crystal & symmetry & system & theory & result \\
\hline
W$_3$Mo$_5$N$_8$ & Cm & - & r2SCAN & lattice constant a 10.03 Å; lattice constant b 5.717 Å; lattice constant c 5.644 Å \\
Hf$_3$ZrS$_2$Se$_4$Te$_2$ & - & 2D sheet & PBEsol & energy of mixing from Hf2SSe2Te and Zr2SSe2Te as such sheets -0.434 meV/atom \\